Computed values

We ran DFT-HSE06 on a Si dangling bond (backed by three Si, a model of the Pb1 centre) with Sb in place of the Si near the interface of Si4O5N2 on Si(001) (1.1 Å into the Si from interface 2) (remark: one site in one model; this method missed its lab check) and found that its isotropic Sb-121 hyperfine coupling constant of the atom with the largest spin density, charge state +1 is -78.9 MHz.